formula	case	theory	remark	shortest Al–O bond length [Å]	maximum bond distance r_max(Al–O) [Å]	r(Al_surf–F_ads) [Å]
clean a-Al₂O₃ slab	surface Al atom (bonded to 5 O, and to F of the adsorbate; 0.9 Å below the adsorbate-free surface's top heavy atom) beside intact adsorbed WF6, adsorption density 0.90 nm⁻²	r2SCAN+rVV10	one small patch, and a learned potential made the glass; partly dissociated, with a bond stretched by over 18%; at best metastable, as a reacted form is lower	1.79	1.96	1.96